First-principles data

bare (110) face of tungsten, reaction Ru(tmm)(CO)3 → C7H5O3Ru* + H* (by C-H scission; Ru(tmm)(CO)3 = tricarbonyl(trimethylenemethane)ruthenium) at a full inhibitor layer of butylphosphonic acid (bound by BuPO3H2 → PC4H10O3* + ½ H2; 5.4 per nm²), 1.48 nm² slab cell, gas phase at 10 Pa | transition-state theory on r²SCAN+rVV10 (remark: not checked against measurements; from a constrained structure, not a true saddle; the final products' energy is unknown; the inhibitors move aside, over an unknown barrier; with estimated vibrations) | log10(net TOF / s⁻¹) at 150 °C, without competing reactions: -53.8 | log10(net TOF / s⁻¹) at 250 °C, without competing reactions: -44.2 | log10(net TOF / s⁻¹) at 350 °C, without competing reactions: -37.6
aqueous conversion of C5H9NO4 (singlet, protonated at amine N and carboxyl O) to C5H9NO4 (singlet, closed by a hydrogen bond from an acidic OH to another of its oxygens, protonated at amine N and carboxyl O), ligand, in any protonation state: L-glutamate | ωB97M-V/SMD//B3LYP-D4 with no outer waters (remark: not checked against measurements) | change in standard Gibbs free energy at 25 °C: -6.1 kJ/mol
V_O + H + F complex near the a-HfO2/a-InGaZn4O7 interface, 0.2 Å into the a-HfO2 from interface 1 | DFT (r2SCAN) (remark: one site in one model; not checked against measurements) | binding energy (positive if bound) relative to a free H atom and a free F atom (charge 0 before and after): 8.84 eV
low-density a-InGaZnO4 (ρ = 5.53 g/cm³), O atom (bonded to 2 In and 1 Ga at 1.83 to 2.13 Å) (the lower in coupling of 2 such), defect-free, melt-quenched sample 6 | HSE06 on r²SCAN geometries (remark: such values missed their lab check; a learned potential made the glass; the sign means little, as η is near 1) | C_Q(¹⁷O): 4.74 MHz
free pair of neutral phosphorus and strontium atoms, head-on approach along the lowest potential curve found, at the stated c.m. energy | scalar-relativistic CCSD(T) (remark: not checked against measurements) | classical turning point at 1 eV: 2.103 angstrom | classical turning point at 3 eV: 1.918 angstrom | classical turning point at 10 eV: 1.633 angstrom | classical turning point at 30 eV: 1.344 angstrom | classical turning point at 100 eV: 1.049 angstrom | classical turning point at 300 eV: 0.769 angstrom
KB6 (Pm-3m), r2SCAN structure | HSE06 + Boltzmann transport with a constant relaxation time (remark: the same calculation in r2SCAN missed its lab check on Hall coefficients for a constant mean free path) | ordinary Hall coefficient R0 in the weak-field limit at 295 K (negative for electron-like carriers): 3.14 ×10⁻¹⁰ m³/C
gaseous Zr(NMe2), name: (dimethylamido)zirconium | binary-encounter-Bethe (BEB) theory on Hartree-Fock orbitals with an ωB97M-V threshold (remark: not checked against measurements; Hartree-Fock's electronic state may differ from DFT's; a ground state's spin is unsure) | total electron impact ionisation cross-section at 50 eV: 13.7 Å² | total electron impact ionisation cross-section at 70 eV: 13.8 Å² | total electron impact ionisation cross-section at 100 eV: 13.0 Å² | total electron impact ionisation cross-section at 200 eV: 9.99 Å² | total electron impact ionisation cross-section at 500 eV: 5.75 Å² | total electron impact ionisation cross-section at 1000 eV: 3.46 Å²
formation of [PbF3]⁻ from [PbF2(H2O)] and F⁻ in water with release of H2O | DLPNO-CCSD(T)/CBS//B3LYP-D4 plus ωB97M-V/SMD solvation with no outer waters (remark: the same calculation in ωB97M-V/SMD missed its lab check; the method's mean absolute error on like measurements is 9.5 log units) | binding constant expressed as log10 K at 25 °C: 12.4
wurtzite AlN with Mg on 25% of the cation sites and Hf on 25% of the cation sites, with the dopants confined to every second basal plane, stress-free, Al24Mg12Hf12N48 cell | r²SCAN+rVV10 | mean basal-plane Born effective charge of Mg (⊥ c): 1.87 e | mean Z*∥(Mg), parallel to c: 1.96 e | mean basal-plane Born effective charge of Al (⊥ c): 2.61 e | mean Z*∥(Al), parallel to c: 2.82 e | mean basal-plane Born effective charge of Hf (⊥ c): 3.61 e | mean Z*∥(Hf), parallel to c: 3.78 e
layered hexagonal Al0.75Sc0.25N alloyed with In (16.7% of the cation sublattice), flat layers imposed, zero pressure, one Al28Sc12In8N48 SQS | HSE06 on r²SCAN+rVV10 geometries (remark: not checked against measurements) | valence band top measured from that of the wurtzite phase, using anion alignment: 1.04 eV | conduction band minimum relative to that of the wurtzite phase, anion-aligned: 0.24 eV
gas-phase reaction ZrCl3(OtBu) → ZrCl3(OH) + Me2C=CH2 | PBE0-D3(BJ) | absolute value of the TS imaginary frequency: 583 cm^-1 | RTS(C-H) for bond breaking: 1.161 angstrom | RTS(O-C) for bond breaking: 2.524 angstrom | interatomic distance between oxygen and hydrogen in the transition state, for the bond that forms: 1.699 angstrom
the gas-phase ion-pair formation e⁻ + POF3 → POF2⁺ + F⁻ + e⁻ | PBE0-D3(BJ)//ωB97X-D3(BJ) (remark: not checked against measurements) | thermochemical onset at 0 K: 12.79 eV
amorphous indium gallium zinc oxide with an atomic ratio of In:Ga:Zn = 1:2:1, O atom (bonded to 2 In and 2 Ga; 3.20 Å from the defect) at an O vacancy holding one H (charge -1; as H on metal; the missing O was bonded to 1 In, 1 Ga and 1 Zn; nearest metals In at 2.0 Å, Zn at 2.1 Å, Ga at 2.6 Å, Ga at 3.2 Å and Zn at 3.5 Å) | HSE06 on r²SCAN geometries (remark: such values missed their lab check; a learned potential made the glass; metals trap two of the electrons, and in HSE06 such forms are almost never as stable as charge +1; includes a lasting rearrangement of the glass) | C_Q(¹⁷O): 2.89 MHz
HfO2 with the monoclinic P21/c structure, In acceptors on 6.25% of the cation sublattice, O-site vacancies (1.56%) providing charge compensation, epitaxially strained to the (111) plane of the polar phase at -2% biaxial strain, in its own lowest-energy orientation, single Hf30In2O63 SQS | r²SCAN+rVV10 (remark: the monoclinic phase is strongly distorted) | effective coordination number of In: 5.5 | mean interatomic distance from In to its bonded neighbors: 2.131 angstrom | effective coordination number of Hf: 6.3 | mean interatomic distance from Hf to its bonded neighbors: 2.108 angstrom | effective coordination number of O: 3.3 | mean interatomic distance from O to its bonded neighbors: 2.112 angstrom
elementary step SiHF* + * → SiF* + H* on NiSi2(111) with Si termination | harmonic transition-state theory on optB88-vdW//rev-vdW-DF2 (remark: the same calculation in rev-vdW-DF2 missed its lab check on barriers) | log10(k1/s⁻¹), forward step, T = 200 °C: 8.4 | log10(k1/s⁻¹), forward step, T = 300 °C: 9.2 | log10(k1/s⁻¹), forward step, T = 400 °C: 9.8 | log10 of the reverse reaction rate per site in s⁻¹ at unit coverages and 300 °C: 9.8
gaseous Cu(guan), guan: N,N'-diisopropyl-2-dimethylamidoguanidinato | ωB97M-V//PBE0-D3(BJ) | ground-state multiplicity: 1